Simulation summary

sodium lithium copper oxide Na2LiCuO2 (P4_2/mnm, tetragonal) / r2SCAN shifted to the HSE06 gap / absorption threshold for vertical transitions at α = 1 μm⁻¹: 4.18 eV / calculated excess of the optical onset over the energy gap: 0.47 eV / absorption threshold for vertical transitions at α = 10 μm⁻¹: 4.93 eV / α at 589 nm (direct transitions only): 0.00 per μm / ideal solar cell efficiency η (thickness L = 0.5 μm, direct absorption): 0.0 %
SbO2 (Pnna, orthorhombic) / r2SCAN shifted to the HSE06 gap / absorption threshold for vertical transitions at α = 1 μm⁻¹: 3.45 eV / calculated excess of the optical onset over the energy gap: 0.15 eV / absorption threshold for vertical transitions at α = 10 μm⁻¹: 4.26 eV / α at 589 nm (direct transitions only): 0.00 per μm / ideal solar cell efficiency η (thickness L = 0.5 μm, direct absorption): 1.6 %
TlAg2SbCl6 (R-3, rhombohedral) / r2SCAN+rVV10 shifted to the HSE06 gap / absorption threshold for vertical transitions at α = 1 μm⁻¹: 3.40 eV / calculated excess of the optical onset over the energy gap: 0.20 eV / absorption threshold for vertical transitions at α = 10 μm⁻¹: 3.51 eV / α at 589 nm (direct transitions only): 0.00 per μm / ideal solar cell efficiency η (thickness L = 0.5 μm, direct absorption): 1.6 %
C4H7N3O (P2_1/c, monoclinic) / r2SCAN+rVV10 shifted to the HSE06 gap / absorption threshold for vertical transitions at α = 1 μm⁻¹: 6.51 eV / calculated excess of the optical onset over the energy gap: 0.14 eV / absorption threshold for vertical transitions at α = 10 μm⁻¹: 6.82 eV / α at 589 nm (direct transitions only): 0.00 per μm / ideal solar cell efficiency η (thickness L = 0.5 μm, direct absorption): 0.0 %